Calculated properties

PtCuZn2 [P4/mmm]
functional: r²SCAN
plasma frequency: 7.83 eV
rms Fermi velocity: 9.65 ×10⁵ m/s
resistivity times mean free path: 8.31 ×10⁻¹⁶ Ω m²
lowest plasma frequency: 7.37 eV
highest plasma frequency: 8.66 eV
resistivity times mean free path along best axis: 7.53 ×10⁻¹⁶ Ω m²